Computed values

Q: What does hybrid DFT (HSE06) give for BaPbSr [F-43m, No. 216]?
A: The calculated smallest direct band-gap energy Eg,dir is 0.68 eV.